DFT results

NiIr [Pmma, no. 51] | r2SCAN | quadrupole coupling size (Ir): 134 MHz | highest NQR line (Ir): 67.4 MHz